Computed values

Crystal; System; Method; Remark; Energy of the heaped or upright form less the flat-lying form [eV]
niobium cluster (n = 5) on a monolayer MoS2 support; not reacted with the substrate; DFT-PBEsol; "the same calculation in r2SCAN+rVV10 missed its lab check; rests on an intact structure that is metastable against reacting with the surface"; -1.06
4-atom Pt cluster on the W(110) surface; not reacted with the substrate; DFT-PBEsol; the same calculation in r2SCAN+rVV10 missed its lab check; 2.22
W_2 on fully CH3-terminated Si(111) (one CH3 on each top Si atom); not reacted with the substrate; rev-vdW-DF2; the same calculation in r2SCAN+rVV10 missed its lab check; -0.03
adsorbed molybdenum cluster of 5 atoms on clean α-MoO3(010); not reacted with the substrate; r²SCAN+rVV10; "this method missed its lab check; an atom lies within the surface; a larger cell may hold a lower, longer shape"; -0.64
6-atom Sb cluster on TiN(111) terminated by a complete NH layer at the positions of the next N layer; not reacted with the substrate; DFT-PBEsol; "the same calculation in r2SCAN+rVV10 missed its lab check; the flat form may be barely stable, or a saddle; an idealized termination; the flat form isn't level"; -1.64
a 3-atom Cu cluster on Pt(111); unreacted with the surface; DFT-PBEsol; the same calculation in r2SCAN+rVV10 missed its lab check; 1.45
Bi_3 on 2D hexagonal BN (monolayer); not reacted with the substrate; r²SCAN+rVV10; this method missed its lab check; 0.13
a 6-atom Cu cluster on bare θ-TaN(0001), ending in Ta; unreacted with the surface; RPBE; "the same calculation in r2SCAN+rVV10 missed its lab check; a larger cell may hold a lower, longer shape"; 1.12
Cu_6 on the α-cristobalite SiO2(101) surface, surface Cl concentration 4.9 nm⁻²; not reacted with the substrate; rev-vdW-DF2; "the same calculation in r2SCAN+rVV10 missed its lab check; the flat form isn't level"; -0.30
W3 adsorbed on single-layer 1T-HfS2; not reacted with the substrate; rev-vdW-DF2; "the same calculation in r2SCAN+rVV10 missed its lab check; rests on an intact structure that is metastable against reacting with the surface"; -0.48
a 4-atom Mo cluster on bare MgO(100); unreacted with the surface; HSE06+D3(BJ)//r²SCAN+rVV10; "the same calculation in r2SCAN+rVV10 missed its lab check; the program warned about an electronic state; the heaped form may be barely stable, or a saddle"; 1.42
6-atom Cu cluster on β-Si3N4(0001) with 6.0 Si-H and 6.0 NH per nm²; not reacted with the substrate; HSE06+D3(BJ)//r²SCAN+rVV10; "the same calculation in r2SCAN+rVV10 missed its lab check; rests on an intact structure that is metastable against reacting with the surface; the flat form isn't level"; -0.52
clean m-HfO2(-111) surface with an adsorbed Mn_6 cluster; not reacted with the substrate; HSE06+D3(BJ)//r²SCAN+rVV10; "the same calculation in r2SCAN+rVV10 missed its lab check; the flat form isn't level"; 0.56
6-atom W cluster on the Cu(111) surface; not reacted with the substrate; RPBE; "the same calculation in r2SCAN+rVV10 missed its lab check; a larger cell may hold a lower, longer shape; rests on an intact structure that is metastable against reacting with the surface"; -0.63
a 4-atom Sn cluster on monolayer WSe2; unreacted with the surface; HSE06+D3(BJ)//r²SCAN+rVV10; "the same calculation in r2SCAN+rVV10 missed its lab check; the flat form isn't level"; 0.85
platinum cluster (n = 4) on a monolayer WS2 support; not reacted with the substrate; HSE06+D3(BJ)//r²SCAN+rVV10; the same calculation in r2SCAN+rVV10 missed its lab check; -1.50